B2 CoGa (space group Pm-3m, #221), Ta on the Ga site (Ta_Ga), 1 in 16
functional: PBEsol
density of states N(E) averaged over approximately EF ± 0.4 eV: 0.584 states/eV per atom
spin polarisation near the Fermi level: 14.93 %
total magnetization of the cell: 3.769 μ_B
largest single-site spin moment (m_max): 0.296 μ_B

NiSn, (11-20)-oriented film, about 14 Å thick, with Ge for the outermost Sn
functional: PBEsol
density of states N(E) averaged over approximately EF ± 0.2 eV: 0.571 states/eV per atom